Calculated properties

CaAgBi in Cmc21, Cd substituting for Ag, 1 in 8 / r2SCAN meta-GGA / lattice constant a: 4.863 angstrom / unit-cell parameter b: 8.527 angstrom / unit-cell parameter c: 7.788 angstrom / ⟨dNN⟩ (dopant site, 7-fold coordination): 3.124 angstrom / relative change in volume per atom: 1.119 %
BrFOSn2 in Cmme, (110) facet, slab thickness = 7.7 Å / r2SCAN+D3(BJ)-ATM / calculated energy gap: 2.1 eV
CoGePtSi in Pmc2_1, nickel atom occupying a cobalt lattice site, substituted fraction x = 1/8 / optPBE-vdW / mean density of states in a window of roughly ±0.4 eV centred on EF: 0.287 states/eV per atom
Ir-Ni-Cu-Ag compound IrNiCuAg4 in Cm / vdW-DF-C09 / calculated energy gap: 0.0 eV